PBE+D3(BJ) predicts that a two-dimensional crystal of InGaS2 (bilayer, 0° twist, S atop S) has a binding energy per unit area between the two layers of 0.187 J/m². DFT-PBE predicts that TiPd2NiSi4 (Pm) has a mass per unit volume of 6.219 g/cm³, a mean nearest-neighbour distance of 2.449 angstrom, a unit-cell edge length a of 5.808 angstrom, a cell length b of 3.042 angstrom, a c-axis lattice parameter of 6.526 angstrom and a β angle of the conventional unit cell of 91.04 degrees. DFT-HSE06 predicts that a two-dimensional crystal of PbHgTe2 (two monolayers stacked with a 180° twist, tellurium above tellurium) (remark: doubtful: the k-mesh, or the interpolation on it, may be too coarse) has a valence band maximum below the vacuum level of 5.30 eV. HSE06@PBE predicts that a two-dimensional crystal of InTe (2L, θ = 180°, Te-over-hollow registry) has a CBM depth below vacuum of 3.75 eV.